At the PBE+D3 level, CsCl-type CaHg [Pm-3m] shows a bulk elastic modulus of 40 GPa. According to MACE-MPA-0 (machine-learned potential), orthorhombic Nb1 O4 W1 [Cmmm, no. 65] (remark: doubtful: it relaxed to a cell whose proportions differ from the given one's by over 8%) has a bulk elastic modulus of 149 GPa. According to PET-MAD-S 1.6 (machine-learned potential), Zn2PbP2 [P-4m2] has a bulk elastic modulus of 70 GPa. At the PBEsol level, tetragonal H4 Li2 Ni1 [I4/mmm, no. 139] shows a bulk elastic modulus of 35 GPa. At the PET-OMat-S (machine-learned potential) level, hexagonal Mo1 N2 Ti1 [P6$_3$/mmc, no. 194] shows a bulk elastic modulus of 304 GPa. At the r2SCAN level, Cs2SnI6 [Fm-3m] shows a bulk elastic modulus of 10 GPa. According to MACE-MPA-0 (machine-learned potential), cubic Al2 Er1 [Fd$\bar{3}$m, no. 227] has a bulk elastic modulus of 78 GPa. At the r2SCAN+D3(BJ) level, wurtzite CdS shows a bulk elastic modulus of 63 GPa. As measured, it has a bulk modulus of 60.7 GPa (greenockite, single crystal, 298 K, adiabatic, constant electric field). According to SevenNet-l3i5+D3(BJ) (machine-learned potential), trigonal Ga4 S1 Se2 Te1 [P3m1, no. 156] has a bulk elastic modulus of 29 GPa. At the PBE level, trigonal Al1 N3 Sc2 [P$\bar{3}$m1, no. 164] shows a bulk elastic modulus of 212 GPa. At the MACE-MPA-0 (machine-learned potential) level, BaAl2HfO6 [P4/mmm] shows a bulk elastic modulus of 180 GPa. At the EAM (force field) level, TaWCo6 [P4/mmm] shows a bulk elastic modulus of 213 GPa.